## pristine Cu(111), reaction Ru(chd)(CO)3 → Ru(CO)3* + chd* (Ru(chd)(CO)3 = tricarbonyl(1,3-cyclohexadiene)ruthenium) at a full inhibitor layer of pyridine (bound by pyridine → C5H4N* + ½ H2; 4.7 per nm²), less one molecule per cell,, supercell area 1.48 nm², p<sub>gas</sub> = 10 Pa
transition-state theory on rev-vdW-DF2//r²SCAN+rVV10 results
remark: not checked against measurements; from a constrained structure, not a true saddle; the inhibitors move aside, over an unknown barrier; with estimated vibrations
Arrhenius activation energy E<sub>a</sub> with the adsorbed state as initial state, T = 250 °C: 2.87 eV
log10 k<sub>fwd</sub> (k<sub>fwd</sub> in s⁻¹, adsorbed reactant) at 250 °C: -13.6
log10(k<sub>rev</sub>/s⁻¹) at 250 °C: -12.6
log10 of the reaction probability at 250 °C: -27.3

## pristine Ru(0001), reaction Hf(NMe2)4 → C8H23HfN4* + H* (by C-H scission; Hf(NMe2)4 = tetrakis(dimethylamido)hafnium) at a full inhibitor layer of (diethylamino)trimethylsilane (bound by SiMe3(NEt2) → SiC7H18N* + ½ H2; 1.9 per nm²), less one molecule per cell,, supercell area 1.57 nm², p<sub>gas</sub> = 10 Pa
transition-state theory on r²SCAN+rVV10 results
remark: not checked against measurements; an unconfirmed saddle; with estimated vibrations
Arrhenius activation energy E<sub>a</sub> with the adsorbed state as initial state, T = 250 °C: 0.42 eV
log10(A / s⁻¹) for the reaction from the adsorbed state at 250 °C: 13.1
log10 k<sub>fwd</sub> (k<sub>fwd</sub> in s⁻¹, adsorbed reactant) at 250 °C: 9.0
log10(k<sub>rev</sub>/s⁻¹) at 250 °C: 3.9
log10 of the reaction probability at 250 °C: 0.0